Computed values

According to DFT-PBEsol, the neutral Bi vacancy (V<sub>Bi</sub>) in KBiS<sub>2</sub> (P-3m1, #164) (pure-element reservoirs, 36-atom supercell) (remark: doubtful) has an energy of formation of 4.47 eV.
According to r2SCAN+D4, Zn incorporated on the Ag sublattice (Zn<sub>Ag</sub>) in LiAgAl<sub>2</sub>Se<sub>4</sub> (I-4, #82) (1 in every 4 substituted) has a theoretical widest band gap in the vicinity of the Fermi level of 2.286 eV and a theoretical electronic gap between occupied and empty levels of 0.000 eV.
At the DFT (r2SCAN) level, the neutral Pt vacancy (V<sub>Pt</sub>) (site 3 of 3) in Y<sub>2</sub>Pt<sub>4</sub>NiAl<sub>3</sub> (P-4m2, #115) (pure-element reservoirs, 30-atom supercell) shows an energy of formation of 2.77 eV.
At the DFT (r2SCAN) level, NaSr<sub>4</sub>B<sub>3</sub>N<sub>6</sub> (Im-3m, #229) shows a bulk modulus K of 79 GPa.
According to SevenNet-l3i5 (machine-learned potential), Cs<sub>3</sub>RbPd<sub>2</sub>H<sub>8</sub> (P-4, #81) has a VRH shear modulus G of 3.58 GPa, a Young's modulus (Voigt–Reuss–Hill average) of 9.60 GPa, a highest zone-center phonon frequency of the computed cell of 1977 cm^-1, an enthalpy of mixing ΔH<sub>mix</sub> from the P42/mnm end members Cs<sub>2</sub>PdH<sub>4</sub> and Rb<sub>2</sub>PdH<sub>4</sub> of 2.416 meV per atom, a polycrystalline Poisson's ratio ν (Hill average) of 0.339 and an isotropic aggregate V<sub>P</sub> of 2.092 km/s.
At the BEEF-vdW level, a neutral native Cu interstitial (Cu<sub>i</sub>) in CaCu<sub>2</sub>Zn<sub>2</sub> (I4/mmm, #139) (pure-element reservoirs, 25-atom supercell) (remark: doubtful: it includes the strain energy of another functional's geometry) shows an energy of formation of 1.41 eV.
According to DFT (r2SCAN), the (110) surface of MnFe3Ni2 (P4mm) (8.0 Å film) has a density of states within about 0.2 eV of the Fermi energy of 0.532 states/eV per atom, a spin polarisation near the Fermi level of -48.62 % and a largest local magnetic moment (spin contribution) of 4.096 μB.
According to r2SCAN+SOC, the (101) facet of AgPbSeF (P4/nmm, #129) (11.2 Å thick) has an electron affinity of 4.08 eV.
At the mBEEF level, the (10-10) facet of Y<sub>2</sub>IrGa<sub>3</sub> (P6<sub>3</sub>/mmc, #194) (14.1 Å thick) shows a work function Φ of 3.21 eV.
According to DFT (r2SCAN), the (001) surface of RuNiGeSi (P21) (9.3 Å film) has a density of states within about 0.2 eV of the Fermi energy of 0.410 states/eV per atom.
At the SevenNet-0 (machine-learned potential) level, RuIrCo<sub>4</sub> (Amm2, #38) shows a bulk modulus K of 230 GPa.
According to MACE-MPA-0 (machine-learned potential), Nb<sub>2</sub>VCr (Cmmm, #65) has a single-crystal elastic constant C44 of 8.79 GPa and a polycrystalline Poisson's ratio ν (Hill average) of 0.431.
According to hybrid DFT (HSE06), the (110) facet of Ru<sub>2</sub>PtNiAl<sub>4</sub> (P4/mmm, #123) (8.5 Å thick) has a theoretical bandgap of 0.00 eV.
According to hybrid DFT (HSE06), neutral F at an interstitial site (F<sub>i</sub>) in CdZnGeO<sub>4</sub> (Cm, #8) (pure-element reservoirs, 28-atom supercell) (remark: doubtful: it includes the strain energy of another functional's geometry) has an energy of formation of 0.24 eV.
At the r2SCAN+SOC level, neutral Pd on the Zr site (Pd<sub>Zr</sub>) in ZrPdSi (Pnma, #62) (pure-element reservoirs, 24-atom supercell) shows an energy of formation of 2.33 eV.
According to rMS-RPBEl, TiRhCu (Cmcm, #63) has a density of states within about 0.4 eV of the Fermi energy of 0.694 states/eV per atom.